Calculated properties

compound & space group & theory & remark & maximum local moment m_max [Bohr magnetons] & saturation magnetisation μ_0M_s [T] & E(lowest non-FM order) − E(FM) [meV per magnetic atom] \\
\hline
Nb₂NiMg₂O₈ & C2/c & r2SCAN & the magnetic order is undecided & 1.65 & 0.16 & 0.0 \\
Mn₆Li₅O₁₂ & P1 & r2SCAN+U & - & 3.30 & 0.00 & -42 \\